{"compound": "In₉SnBi₂", "space_group": "P4/mmm", "system": "neutral In vacancy defect (VIn) (site 4 of 4), 24-atom cell", "method": "DFT-PBEsol", "mean outward shift of the defect site's first shell of neighbours [Å]": -0.071, "largest shift of a host atom [Å]": 0.246}
{"compound": "Ga3AlSeTe5", "space_group": "Cm", "system": "(010) surface, 8.3 Å film", "method": "DFT-HSE06", "calculated smallest direct gap [eV]": 2.133}
{"compound": "Nb₂PdSi₂", "space_group": "P4/mbm", "system": "(100) facet, 15.9 Å film", "method": "DFT-HSE06", "remark": "doubtful: it includes the strain energy of another functional's geometry", "surface energy [J/m²]": 2.57}
{"compound": "PdAuAg4", "space_group": "C2/m", "system": "neutral Au-on-Pd antisite, 36-atom cell, from the pure elements", "method": "DFT-HSE06", "remark": "doubtful: it includes the strain energy of another functional's geometry", "formation energy [eV]": 0.40}
{"compound": "TaIrSi", "space_group": "Pnma", "system": "Pb incorporated on the Ta sublattice (PbTa), 1 in 8", "method": "DFT (LDA)", "density of states within about 0.4 eV of the Fermi level [states/eV per atom]": 0.414}
{"compound": "ThPtAl", "space_group": "P-62m", "system": "(10-10) facet, 6.2 Å film", "method": "DFT-PBEsol", "work function [eV]": 2.99}
{"compound": "Mg₃PdAu₅Zn₃", "space_group": "Imm2", "method": "DFT-r2SCAN", "formation energy [eV per atom]": -0.47}
{"compound": "IrRhZn4Si2", "system": "(11-20) film, about 8 Å thick, with Ru for the outermost Ir", "method": "DFT-HSE06", "density of states within about 0.2 eV of the Fermi level [states/eV per atom]": 0.412}
{"compound": "Zn2TiO4", "space_group": "P4322", "system": "Fe substituting for Ti, 1 in 4", "expt.": "undoped Zn2TiO4 (cubic inverse spinel, Fd-3m): optical gap = 3.44 eV (direct Tauc plot, phase assigned within multiphase powder, diffuse reflectance Tauc plot)", "method": "DD-r2SCANH", "calculated widest gap near the Fermi level [eV]": 3.148, "calculated gap between filled and empty levels [eV]": 3.148, "net spin moment of the cell [μB]": 2, "largest spin moment on one atom [μB]": 2.023}
{"compound": "VWMoRu", "space_group": "F-43m", "system": "(110) facet, 6.5 Å film", "method": "DFT-HSE06", "calculated band gap [eV]": 0.00}
{"compound": "MgHgZnS₃", "space_group": "Imm2", "system": "(100) facet, 7.9 Å film", "method": "DFT-r2SCAN", "ionization potential [eV]": 6.00}
{"compound": "Au₄Ag₃", "space_group": "Immm", "system": "(110) facet, 11.7 Å film", "method": "PET-OMAD-S (machine-learned potential)", "surface energy [J/m²]": 0.98}
{"compound": "K₄IBrCl₂F₄", "space_group": "Amm2", "method": "DFT-PBEsol", "hole mass (harmonic mean over directions) [m_e]": 1.500, "energy of mixing from K2BrClF2 and K2IClF2 in the I4mm structure [meV/atom]": -0.566}
{"compound": "Ta₂NbWS₈", "space_group": "Pmm2", "system": "neutral W on the Ta site (WTa) (site 2 of 2), 24-atom cell", "method": "r2SCAN+D3(BJ)", "density of states within about 0.4 eV of the Fermi level [states/eV per atom]": 0.474}
{"compound": "SrGaSi", "space_group": "P-6m2", "system": "(11-20) facet, 16.6 Å film", "method": "DFT-r2SCAN", "mean distance to the nearest neighbour [Å]": 2.729, "distance between the film's outermost nuclei [Å]": 15.37, "shortest distance between two atoms [Å]": 2.386}
{"compound": "UCo₃", "space_group": "C2/m", "system": "Rh incorporated on the Co sublattice (RhCo) (site 1 of 3), 1 in 27", "method": "SCAN+rVV10", "remark": "doubtful: it includes the strain energy of another functional's geometry", "substitution energy [eV]": -0.23}